1. Y3CuO6 (P-1): GGA-PBEsol formation energy -2.88 eV per atom